First-principles data

Formula & Symmetry & System & Theory & Remark & Result \\
\hline
wurtzite gallium mononitride & - & substitutional O on the N site next to substitutional S on the N site, net magnetization 1 μB (q = +1), 0 μB (q = 0) & DD-r2SCAN & one charge is never the lowest (negative U); the pair isn't bound at some charges & trap level E$_{t}$ − E$_{v}$ (+/0) 3.17 eV; trap depth E$_{c}$ − E$_{t}$ (+/0) 0.52 eV \\
aqueous-phase Si-H cleavage reaction between HF and the SiH(GeH$_{3}$)(OH)-H cluster representing SiGe & - & 3 extra explicit H2O, [etchant] = 1 M, associative pathway & PBE0-D3(BJ)/SMD//B3LYP-D4 & this method missed its lab check; in ωB97M-V/SMD it lies below a neighboring minimum, so is no barrier from that side & Gibbs free energy of the first transition state (Si-F bond formation and 2 H transfers) relative to the separated reactants at 25 °C 54.4 kJ mol⁻¹ \\
bare Pt(111) & - & C atom (in C9H15Pt; bonded to 3 C and Pt) of the adsorbed product of the step Pt(MeCp)Me3 → C9H15Pt* + H* (Pt(MeCp)Me3 dissociates at a C-H bond of the ring's methyl), coverage 0.94 per nm² & r2SCAN ΔSCF on r2SCAN+rVV10 geometries & its lab check passed, but had no case like this; the program warned about the relaxation's electronic state; the product may have lower forms & BE(C 1s) relative to the Fermi edge with single-line experimental calibration 284.60 eV \\
amorphous oxide with a metal composition of In:Ga:Zn = 1:1:4 & - & Zn atom (bonded to 4 O; 3.64 Å from the defect) (the lower in coupling of 2 such) at interstitial H (charge -1; as a hydroxyl; nearest metals Ga at 2.4 Å, Ga at 2.6 Å, Ga at 2.6 Å, Zn at 2.7 Å and Zn at 2.8 Å) & HSE06 on r2SCAN geometries & such values missed their lab check; a learned potential made the glass; it may ionize in a larger cell; metals trap two of the electrons, and in HSE06 such forms are almost never as stable as charge +1; includes a lasting rearrangement of the glass & ⁶⁷Zn quadrupolar coupling constant C_Q 27.3 MHz \\
tungsten hemicarbide & P$\bar{3}$1m & Re diffusion by exchange with a vacancy, on the W sublattice, in a pair with one W vacancy & PBEsol on r2SCAN geometries & not checked against measurements; activation energies built on it missed their lab check & diffusion barrier along [001] 2.79 eV; upper bound on the barrier to 3D long-range migration, E$_{m}$ 3.14 eV; highest saddle-point energy for solute jumps, relative to the most stable solute–vacancy pair 2.79 eV \\
H–Si(110) (one H on each surface Si) & - & ordered monolayer of the alkyne C6H10 (Si-H* + R-C≡CH → Si-CH=CHR*, R = butyl) & r2SCAN+rVV10 on rev-vdW-DF2 geometries & this kind of calculation missed its lab check & grafting density that minimizes the energy per molecule (candidates 3.19 and 4.79) 3.19 molecules/nm² \\
OH/H$_{2}$O-terminated AlN(0001) (3:1, one ligand on every top Al) after OH-to-Br exchange at 9.0 sites/nm² & - & removal of one surface atom as AlBr3(g), 1.00 nm² surface cell & RPBE//r2SCAN+rVV10 & not checked against measurements; a rebuilt layer, which a real surface needn't reach; an upper bound; the polar slab has an unscreened field; the starting surface has a lower form & E$_{removal}$ (easiest site found, any ligands from the surface) 0.80 eV \\
H$_{2}$* on I-precovered Mo(321), 6.3 I nm⁻² & - & surface cell area 1.11 nm² & r2SCAN+rVV10//rev-vdW-DF2 & the same calculation in rev-vdW-DF2 missed its lab check on clean surfaces; an adsorbed state may be short-lived & E$_{ads}$ (negative if bound) -0.04 eV \\
SiC (polytype 4H, P63mc) with 3.8×10²⁰ cm⁻³ of In impurities at 0.781% occupancy of the C sublattice & - & ordered array of neutral impurities on hexagonal (h) sites, 4 nearest-neighbor Si, pure host's r2SCAN lattice, local symmetry 3m, spin-orbit coupling neglected & LAK on r2SCAN geometries & not checked against measurements; another form is close in energy, and other methods may prefer it & doping-induced conduction band edge shift ΔE$_{c}$ for the lowest split level (majority spin) -0.139 eV; spectral weight of the lowest level arising from conduction-band-edge splitting in the majority-spin channel 24 %; doping-induced shift of the second-lowest sublevel of the split conduction band edge (majority spin) 0.023 eV; percentage spectral weight of the second-lowest split CBM level, majority-spin channel 66 % \\
wurtzite beryllium monoxide & P6$_{3}$mc & substitutional Se on the O site & DD-RSH-CAM & the host's gap may be too wide & trap level E$_{t}$ − E$_{v}$ (4+/2+) 2.20 eV; trap depth E$_{c}$ − E$_{t}$ (4+/2+) 9.46 eV; trap level E$_{t}$ − E$_{v}$ (2+/+) 3.23 eV; trap depth E$_{c}$ − E$_{t}$ (2+/+) 8.43 eV; trap level E$_{t}$ − E$_{v}$ (+/0) 3.54 eV; trap depth E$_{c}$ − E$_{t}$ (+/0) 8.12 eV \\
gas-phase conversion of GeH$_{4}$ to GeH$_{3}$SiCl$_{3}$ via silylation by Si$_{2}$Cl$_{6}$ with release of SiHCl$_{3}$ & - & - & PW6B95-D3(BJ)//ωB97X-D3(BJ) & not checked against measurements & H(TS) − H(separated reactants) at 298 K on the singlet (S = 0) surface 250.1 kJ mol⁻¹ \\
AlH(CH$_{3}$)$_{2}$(ads) → Al(CH$_{3}$)$_{2}$(ads) + H(ads) over Cp-precovered (2.4 per nm²) Al/Ni-terminated NiAl(110) & - & surface cell area 1.64 nm² & harmonic transition-state theory on r2SCAN+rVV10//rev-vdW-DF2 & the same calculation in rev-vdW-DF2 missed its lab check on clean surfaces' barriers; the layer rearranges into a higher form than its reference, and a lower one may exist; the search may have missed a lower arrangement of the layer & lg(k$_{fwd}$/s⁻¹) at 200 °C 12.3; lg(k$_{fwd}$/s⁻¹) at 300 °C 12.5; lg(k$_{fwd}$/s⁻¹) at 400 °C 12.6; log10 k$_{b}$ (s⁻¹ per site, unit coverages) at 300 °C 11.6 \\